an O vacancy in amorphous Ga-Zn oxide (Ga:Zn = 1:1), mean over 3 sites with 2 Ga + 2 Zn around the O site
functional: HSE06 hybrid DFT
remark: a learned potential made the glass; not checked against measurements; the RPA puts such levels lower in energy
transition level below conduction band (+2/0): 0.58 eV
transition level below conduction band (+2/0, after any downhill hop at each charge): 0.06 eV
transition level below conduction band (+2/0, with both charges kept at one site): 0.58 eV

β-Ga2O3 (C2/m), N on O's site, threefold (two tetrahedral Ga neighbors) O site, neutral, 1 unpaired electron
functional: HSE06 hybrid DFT
on-site force constant of N (softest direction): 6.3 eV/Å²
on-site force constant of N (intermediate direction): 24.1 eV/Å²
on-site force constant of N (stiffest direction): 25.5 eV/Å²